HfTiSi2O8 [Cm, #8], neutral O vacancy (VO) (site 3 of 8), supercell size: 36 atoms by GAM → calculated widest band gap in the vicinity of the Fermi level 1.879 eV, calculated HOMO-LUMO gap 0.208 eV